First-principles data

Within DFT (PBEsol), Sc2InS (scandium indium sulfide) (P6_3/mmc, no. 194) (remark: without LO-TO splitting) is found to have a highest optical phonon frequency at Γ of 366 1/cm. Within DFT (PBEsol), Cs2PdNiH6 (cesium palladium nickel hydride) (P-3m1, no. 164) (remark: without LO-TO splitting) is found to have a highest optical phonon frequency at Γ of 1511 1/cm. ordered BaMg0.75Zn0.25 (P4/mmm, no. 123) was studied in HSE06 hybrid DFT (remark: without LO-TO splitting), where its highest optical phonon frequency at Γ equals 155 1/cm. Within BEEF-vdW, Cu1 F6 Ge1 Rb1 (P312, no. 149) (remark: without LO-TO splitting) is found to have a highest optical phonon frequency at Γ of 538 1/cm. Within GFN1-xTB (tight binding), Cu4CdHgBr8 (copper cadmium mercury bromide) (Amm2, no. 38) (remark: without LO-TO splitting) is found to have a highest optical phonon frequency at Γ of 193 1/cm. YScAl2N4 (R3m) was studied in SevenNet-l3i5 (machine-learned potential) (remark: without LO-TO splitting), where its highest optical phonon frequency at Γ equals 796 1/cm. MgInH5 (magnesium indium hydride) (Immm, no. 71) was studied in SevenNet-l3i5 (machine-learned potential) (remark: without LO-TO splitting), where its highest optical phonon frequency at Γ equals 1902 1/cm. Within DFT (PBEsol), Zr3Rh (Pm-3n) (remark: without LO-TO splitting) is found to have a highest optical phonon frequency at Γ of 252 1/cm. the Mg-Sc-Pd compound Mg2ScPd3 (P4/mmm, no. 123) was studied in DFT (PBEsol) (remark: without LO-TO splitting), where its highest optical phonon frequency at Γ equals 305 1/cm. PbHg2S2Se (Cmc21) was studied in PET-OMat-S (machine-learned potential) (remark: without LO-TO splitting), where its highest optical phonon frequency at Γ equals 251 1/cm. the Ti-Mo compound Ti2Mo5 (R-3m, no. 166) was studied in EAM (force field) (remark: without LO-TO splitting), where its highest optical phonon frequency at Γ equals 293 1/cm. Within r2SCAN meta-GGA, hcp nickel (biaxially strained by -2% in the (10-10) plane) (remark: without LO-TO splitting) is found to have a highest optical phonon frequency at Γ of 304 1/cm. C20H10N2 (P-1, no. 2) (pressure: 4 GPa) was studied in rVV10 (remark: doubtful: the cell isn't fully relaxed; without LO-TO splitting), where its highest optical phonon frequency at Γ equals 3186 1/cm. Within optPBE-vdW, the Lu-Ni compound LuNi2 (Fd-3m, no. 227) (in the unit cell of ScNi2) (remark: without LO-TO splitting) is found to have a highest optical phonon frequency at Γ of 325 1/cm. Within DFT (PBEsol), Ba2CaUO6 (barium calcium uranium oxide) (Fm-3m, no. 225) (remark: without LO-TO splitting) is found to have a highest optical phonon frequency at Γ of 771 1/cm. RbVS2 (rubidium vanadium sulfide) (R-3m, no. 166) was studied in PET-OMat-S (machine-learned potential) (remark: without LO-TO splitting), where its highest optical phonon frequency at Γ equals 288 1/cm. Within DFT (PBEsol), Br1 La1 O2 Pb1 (I4mm, no. 107) (remark: without LO-TO splitting) is found to have a highest optical phonon frequency at Γ of 421 1/cm. Within MACE-MPA-0 (machine-learned potential), CoNi3PbGe (cobalt nickel lead germanide) (P3m1, no. 156) (remark: without LO-TO splitting) is found to have a highest optical phonon frequency at Γ of 246 1/cm. BaCaSn2O6 (barium calcium tin oxide) (Amm2, no. 38) was studied in SevenNet-l3i5 (machine-learned potential) (remark: without LO-TO splitting), where its highest optical phonon frequency at Γ equals 723 1/cm. Within PET-MAD-S 1.6 (machine-learned potential), K2BaCd2S4 (potassium barium cadmium sulfide) (C2/m, no. 12) (remark: without LO-TO splitting) is found to have a highest optical phonon frequency at Γ of 291 1/cm. MgHg2WN4 (magnesium mercury tungsten nitride) (I-42m, no. 121) was studied in PET-MAD-S 1.6 (machine-learned potential) (remark: without LO-TO splitting), where its highest optical phonon frequency at Γ equals 848 1/cm. Within PET-OMat-S (machine-learned potential), Ge1 La1 Ni2 Sb1 (P4/nmm, no. 129) (remark: without LO-TO splitting) is found to have a highest optical phonon frequency at Γ of 237 1/cm. the Hf-Mo compound Hf8Mo (I4/mmm, no. 139) was studied in DFT (PBEsol) (remark: without LO-TO splitting), where its highest optical phonon frequency at Γ equals 173 1/cm. Cd2 Cu4 S5 Se1 (P3m1, no. 156) was studied in PET-OMat-S (machine-learned potential) (remark: without LO-TO splitting), where its highest optical phonon frequency at Γ equals 318 1/cm.